DFT results

GeSi2N4 (space group R3m), S substituting for N (site 4 of 4), 1 in 16; PBE+D3 (remark: doubtful: it includes the strain energy of another functional's geometry); substitution energy E_sub: 3.8 eV
Ga4SbAs3 (space group P-43m, #215); DFT-PBE; V/N: 25 Å³ per atom
3R-MoSe2 (space group R3m, #160), nanosheet, 3-layer stack; rev-vdW-DF2; cleavage energy E_cl: 0.4 J m-2
GaAlN2 (space group P3m1); PET-OMAD-S+D3(BJ) (machine-learned potential); V/N: 11 Å³ per atom
marcasite CrSb2(010) slab, film 16.9 angstroms in thickness; DFT (LDA); total magnetic moment per atom: 0.9 μ_B/atom
GaAlAs2(11-20) slab (space group P3m1, #156), film 4.0 angstroms in thickness; PET-OMat-S+D3(BJ) (machine-learned potential); surface energy per unit area: 0.7 J m-2
LuSc2F9 (space group Cmmm, #65), neutral missing F atom (site 3 of 4), supercell size: 24 atoms, reference: pure elements; SevenNet-0 (machine-learned potential); formation energy E_f: 5.7 eV
Zn5CdSe3Te3 (space group P31m, #157); PET-MAD-S 1.6 (machine-learned potential); formation enthalpy: -0.7 eV per atom
α-cristobalite GeO2, N incorporated on the O sublattice, on 1 of 16 sublattice sites; DFT-PBE; substitution energy E_sub: 4.3 eV
SnGeS4 (space group P3m1, #156), In incorporated on the Sn sublattice, on 1 of 4 sublattice sites; r2SCAN+rVV10; M_tot per cell: 0.992 μB; maximum site-projected spin moment: 0.093 μB
WO3 (space group P-421m, #113); HSE06@PBE; calculated largest energy gap near the Fermi level: 2.775 eV; calculated E_gap (HOMO-LUMO): 2.775 eV; vs experiment: WO3 (phase not stated): band gap 2.7 eV (indirect, approximate)
ZrNbO4 (space group P-4m2, #115), neutral missing O atom (next to 2 Zr), 24-site supercell; DFT (LDA) (remark: doubtful); density of states within about 0.4 eV of the Fermi energy: 0.465 states/eV per atom